## BeCu2SnTe4 (beryllium copper tin telluride) in I-4
HSE results
calculated VBM–CBM gap: 0.75 eV

## Ag4CuCl5 in R3m, +2.4% biaxial strain in the (0001) plane, other dimensions held
r²SCAN results
calculated VBM–CBM gap: 0.48 eV

## Ru2VO6 in P-421m
rMS-RPBEl results
remark: doubtful: it includes the strain energy of another functional's geometry
ΔHf: -1.29 eV atom⁻¹

## HfTa2VC3 in R3m, +2% biaxial strain in the (0001) plane, other dimensions held
GGA-PBEsol results
mean density of states in a window of roughly ±0.2 eV centred on EF: 0.756 states/eV per atom
E_strained − E_unstrained: 14.95 meV/atom
average in-plane stress (σxx + σyy)/2 (tensile > 0): 9.806 GPa